Calculated properties

HfZr2TiTe8 [P2/m], Br substituting for Te (next to 1 Ti and 2 Zr), 1 in 16 by HSE06+D3(BJ) (remark: doubtful: it includes the strain energy of another functional's geometry) => substitution energy E_sub -0.74 eV
TaWMo2N4 [C2] by MS1 => electronic DOS in a window of about ±0.4 eV centered on the Fermi energy 0.499 states/eV per atom
SrLaAgSe3(100) surface [P21/m], thickness t = 22.9 Å by vdW-DF3-opt2 => electron affinity 4.25 eV
Nb2WCo9 [R3m], neutral Nb-site vacancy (V_Nb) (site 2 of 2), 36-atom supercell, referenced to the pure elements by PET-OMat-S (machine-learned potential) => formation enthalpy 4.08 eV